Calculated properties

1. Sc-Au-Cu-Zn compound Sc3Au2CuZn3 [P-62m, No. 189], (10-10) surface, 6.1 Å slab: r2SCAN meta-GGA work function Φ 3.49 eV
2. Mn-Co-Ga compound Mn2CoGa [F-43m, No. 216], substitutional chromium on the gallium site, substitution level 1/8: DFT (PBEsol) (remark: doubtful) substitution energy E_sub 0.98 eV
3. O6SbScSr2 [C2/m, No. 12]: r2SCAN meta-GGA lattice constant a 9.831 Å, b 5.685 Å, lattice constant c 5.717 Å
4. B2F8V [C2/m, No. 12], neutral lithium interstitial, 33 atoms per supercell, pure elements as reference: r²SCAN+rVV10 (remark: doubtful: it includes the strain energy of another functional's geometry) E_f -0.25 eV
5. Pd3In [Pmmn], (100) surface, 4.6 Å film: HSE06 hybrid DFT (remark: doubtful: it includes the strain energy of another functional's geometry) surface energy γ 1.23 J/m²
6. Mg-Mo-Pd compound Mg2MoPd9 [P4/mmm, No. 123], neutral vacant palladium site (site 3 of 4), 48-site supercell: vdW-DF3-opt1 density of states within about 0.4 eV of the Fermi energy 0.774 states/eV per atom
7. CMn2ScSi2Y [Cm, No. 8], (010) surface, 9.2 Å slab: optB88-vdW magnetic moment per atom 0.38 μB/atom
8. SSb4SeTe4, neutral vacant antimony site (site 2 of 4) in a sheet, 20-site supercell: DFT (PBEsol) theoretical largest gap near EF 0.650 eV, theoretical energy separation between the highest filled and lowest empty states 0.000 eV
9. VP4 (vanadium tetraphosphide) [C2/m, No. 12]: MACE-MPA-0 (machine-learned potential) (remark: without LO-TO splitting) maximum zone-center phonon frequency (no LO-TO splitting) 463 cm⁻¹
10. CrOCl [Pmmn], sheet, 2 layers: LDA+U largest on-site spin moment 2.907 μB
11. Cd3Ge2HgTe8 [C2, No. 5]: r2SCAN meta-GGA theoretical bandgap energy 1.27 eV
12. Br6KNaTe [P312, No. 149], (11-20) surface, 3.7 Å slab: HISS work function Φ 6.60 eV
13. Ni-Al compound Ni3Al8 [C2/m, No. 12], substitutional gold on the nickel site (next to 12 Al), substitution level 1/9: DFT-LDA density of states within about 0.4 eV of the Fermi energy 0.471 states/eV per atom
14. Nb8Ru [I4/mmm], (101) surface, 12.3 Å film: HSE06 hybrid DFT density of states within about 0.2 eV of the Fermi energy 0.738 states/eV per atom
15. InGa3N2As2 [Cm], (010) surface, 5.4 Å film: HSE06 hybrid DFT (remark: doubtful: it includes the strain energy of another functional's geometry) surface energy γ 0.14 J/m²
16. yttrium zirconium boride YZrB4 [P6/mmm, No. 191]: OFR2 density of states within about 0.4 eV of the Fermi energy 0.238 states/eV per atom